First-principles data

HfZr2 [P6/mmm] (-0.5% biaxial strain in the (0001) plane) was studied in rev-vdW-DF2, where its theoretical band gap equals 0.00 eV. Experiment gives unstrained HfZr2 (phase not stated) a band gap of 0 eV (a metal, no gap).